DFT results

## In2GeS (I-42d, no. 122)
the Wannier-Mott model (on r2SCAN's masses and permittivity) results
remark: by the Wannier-Mott model
binding energy of the lowest singlet exciton on G0W0's levels: 0.003 eV